Simulation summary

NaSb in P2₁/c, (001) surface plane, 5.5 Å thick film by DFT-PBEsol -> CBM depth below vacuum 2.5 eV